Simulation summary

IrAl (Pm-3m, no. 221), one S atom captured by the Ir monovacancy, S next to 8 Al and 1 Ir; r2SCAN+rVV10 on rescaled r2SCAN geometries (remark: not checked against measurements; the real crystal is probably full of vacancies, unlike this ideal one; the small cell strains the interstitial, raising its energy); binding energy of interstitial sulfur to the vacancy excluding ZPE (positive for attraction) 3.80 eV; E<sub>b</sub>(S–vacancy) for interstitial S (positive = bound, incl. r²SCAN ZPE) 3.83 eV
CoAl (Pm-3m, no. 221), one S atom captured by the Al monovacancy, S next to 8 Co and 6 Al; RPBE on rescaled r2SCAN geometries (remark: not checked against measurements; run without spin, though r2SCAN would give the crystal moments; the small cell strains the interstitial, raising its energy); binding energy of interstitial sulfur to the vacancy excluding ZPE (positive for attraction) 4.96 eV; E<sub>b</sub>(S–vacancy) for interstitial S (positive = bound, incl. r²SCAN ZPE) 5.01 eV
CuAl2 (I4/mcm), S trapped at a vacancy of Al, S next to 4 Al and 2 Cu; r2SCAN+rVV10 on rescaled r2SCAN geometries (remark: not checked against measurements); binding energy of interstitial sulfur to the vacancy excluding ZPE (positive for attraction) 1.38 eV; E<sub>b</sub>(S–vacancy) for interstitial S (positive = bound, incl. r²SCAN ZPE) 1.39 eV
Rh (Fm-3m, no. 225), S–vacancy complex, S next to 8 Rh; PBEsol on rescaled r2SCAN geometries (remark: not checked against measurements); binding energy of interstitial sulfur to the vacancy excluding ZPE (positive for attraction) 3.12 eV; E<sub>b</sub>(S–vacancy) for interstitial S (positive = bound, incl. r²SCAN ZPE) 3.17 eV
RuAl (Pm-3m, no. 221), one S atom captured by the Al monovacancy, S next to 8 Ru and 6 Al; r2SCAN (remark: not checked against measurements; the lone vacancy reconstructs, with one Ru atom moved from its own site to a site of Al); binding energy of interstitial sulfur to the vacancy excluding ZPE (positive for attraction) 5.24 eV; E<sub>bind</sub>(S_i–vacancy) incl. ZPE (attraction positive) 5.29 eV
TiSi<sub>2</sub> (Fddd, no. 70), one S atom captured by the Si monovacancy, S next to 5 Ti and 7 Si; PBEsol on rescaled r2SCAN geometries (remark: not checked against measurements); binding energy of interstitial sulfur to the vacancy excluding ZPE (positive for attraction) 5.46 eV; E<sub>b</sub>(S–vacancy) for interstitial S (positive = bound, incl. r²SCAN ZPE) 5.46 eV